{"compound": "In2NP", "space_group": "P-6m2", "method": "PBE+D3(BJ)", "mean atomic volume [Å3/atom]": 24.3}
{"compound": "cubic AlN", "space_group": "F-43m, no. 216", "system": "+0.8% biaxial strain in the (110) plane", "method": "PET-OMAD-S (machine-learned potential)", "strain energy per atom [meV per atom]": 1.724, "average in-plane stress (tensile positive) [GPa]": 3.321}
{"compound": "alpha-Ge3N4", "method": "MACE-MPA-0 (machine-learned potential)", "ΔHf [eV atom⁻¹]": -0.11, "experiment": "Ge3N4 (phase not stated): formation enthalpy = -61.9 kJ/mol (298 K)"}
{"compound": "Pd2GeSi", "space_group": "P21", "system": "+1.6% biaxial strain in the (001) plane, other dimensions held", "method": "PET-OMAD-S (machine-learned potential)", "strain energy per atom [meV per atom]": 7.541, "average in-plane stress (tensile positive) [GPa]": 4.939}